r²SCAN + T-matrix and Boltzmann transport run on 4H-SiC [P6₃mc, no. 186], point defect Fᵢ, 4H polytype, charge -1, no free-carrier scattering, 1e20 defects/cm³ (remark: this method missed its lab check on dopants that give free carriers; the defect's scattering is probably a little low) finished: average rate of phonon scattering by defects at 2 THz = 0.13 ns⁻¹, average rate of phonon scattering by defects at 3 THz = 0.64 ns⁻¹, average rate of phonon scattering by defects at 4 THz = 2.0 ns⁻¹, average rate of phonon scattering by defects at 6 THz = 12 ns⁻¹, average rate of phonon scattering by defects at 8 THz = 46 ns⁻¹, average rate of phonon scattering by defects at 12 THz = 64 ns⁻¹
r²SCAN + T-matrix and Boltzmann transport run on ZnInGaO₄ [R3m, no. 160], point defect Ti_In, ordered model, charge +1, no free-carrier scattering, 1e20 defects/cm³ (remark: this method missed its lab check on dopants that give free carriers; the defect's scattering is probably a little low; the change in the bonds probably reaches beyond the atoms calculated; the real, disordered material conducts heat much less well) finished: average rate of phonon scattering by defects at 0.5 THz = 0.011 ns⁻¹, average rate of phonon scattering by defects at 1 THz = 0.15 ns⁻¹, average rate of phonon scattering by defects at 1.5 THz = 0.81 ns⁻¹, average rate of phonon scattering by defects at 2 THz = 2.6 ns⁻¹, average rate of phonon scattering by defects at 3 THz = 45 ns⁻¹, average rate of phonon scattering by defects at 4 THz = 42 ns⁻¹
PBEsol (partly with r²SCAN force constants) + T-matrix and Boltzmann transport run on bixbyite In2O3 [Ia-3], Er on In's site, C2-symmetric In site, neutral, 1e20 defects/cm³ (remark: the same calculation in r2SCAN missed its lab check) finished: average rate of phonon scattering by defects at 0.5 THz = 0.0058 ns⁻¹, average rate of phonon scattering by defects at 1 THz = 0.11 ns⁻¹, average rate of phonon scattering by defects at 1.5 THz = 0.72 ns⁻¹, average rate of phonon scattering by defects at 2 THz = 3.5 ns⁻¹, average rate of phonon scattering by defects at 3 THz = 22 ns⁻¹, average rate of phonon scattering by defects at 4 THz = 22 ns⁻¹
HSE06 (partly with r²SCAN force constants) + T-matrix and Boltzmann transport run on zinc-blende InAs, point defect P_In, charge +2, no free-carrier scattering, 1e20 defects/cm³ (remark: the same calculation in r2SCAN missed its lab check on dopants that give free carriers; the defect's scattering is probably a little low) finished: average rate of phonon scattering by defects at 0.5 THz = 0.046 ns⁻¹, average rate of phonon scattering by defects at 1 THz = 1.2 ns⁻¹, average rate of phonon scattering by defects at 1.5 THz = 31 ns⁻¹, average rate of phonon scattering by defects at 2 THz = 73 ns⁻¹
HSE06 (partly with r²SCAN force constants) + T-matrix and Boltzmann transport run on zinc-blende GaAs [F4̄3m, no. 216], vanadium incorporated on the gallium sublattice, neutral, 2 unpaired electrons, 1e20 defects/cm³ (remark: the same calculation in r2SCAN missed its lab check; leaves out scattering by the defect's spin or reorientation; from a small supercell, whose images affect the defect strongly) finished: average rate of phonon scattering by defects at 0.5 THz = 0.023 ns⁻¹, average rate of phonon scattering by defects at 1 THz = 0.45 ns⁻¹, average rate of phonon scattering by defects at 1.5 THz = 3.3 ns⁻¹, average rate of phonon scattering by defects at 2 THz = 18 ns⁻¹, average rate of phonon scattering by defects at 3 THz = 16 ns⁻¹, average rate of phonon scattering by defects at 4 THz = 2.2 ns⁻¹
PBEsol (partly with r²SCAN force constants) + T-matrix and Boltzmann transport run on alpha-Al₂O₃, point defect Si_O, charge +4, Si relaxed off the site, like an interstitial beside a vacancy, no free-carrier scattering, 1e20 defects/cm³ (remark: the same calculation in r2SCAN missed its lab check on dopants that give free carriers; the defect's scattering is probably a little low) finished: average rate of phonon scattering by defects at 2 THz = 4.4 ns⁻¹, average rate of phonon scattering by defects at 3 THz = 53 ns⁻¹, average rate of phonon scattering by defects at 4 THz = 170 ns⁻¹, average rate of phonon scattering by defects at 6 THz = 330 ns⁻¹, average rate of phonon scattering by defects at 8 THz = 290 ns⁻¹, average rate of phonon scattering by defects at 12 THz = 290 ns⁻¹
r²SCAN + T-matrix and Boltzmann transport run on wurtzite GaN [P6₃mc, no. 186], point defect K_Ga, charge -2, no free-carrier scattering, 1e20 defects/cm³ (remark: this method missed its lab check on dopants that give free carriers; the defect's scattering is probably a little low) finished: average rate of phonon scattering by defects at 1 THz = 0.34 ns⁻¹, average rate of phonon scattering by defects at 1.5 THz = 1.8 ns⁻¹, average rate of phonon scattering by defects at 2 THz = 7.6 ns⁻¹, average rate of phonon scattering by defects at 3 THz = 150 ns⁻¹, average rate of phonon scattering by defects at 4 THz = 95 ns⁻¹, average rate of phonon scattering by defects at 6 THz = 60 ns⁻¹
r²SCAN + T-matrix and Boltzmann transport run on zinc-blende BAs, point defect Hf_B, charge +1, Hf relaxed off the site, no free-carrier scattering, 1e20 defects/cm³ (remark: this method missed its lab check on dopants that give free carriers) finished: average rate of phonon scattering by defects at 1.5 THz = 3.4 ns⁻¹, average rate of phonon scattering by defects at 2 THz = 47 ns⁻¹, average rate of phonon scattering by defects at 3 THz = 240 ns⁻¹, average rate of phonon scattering by defects at 4 THz = 140 ns⁻¹, average rate of phonon scattering by defects at 6 THz = 100 ns⁻¹, average rate of phonon scattering by defects at 8 THz = 100 ns⁻¹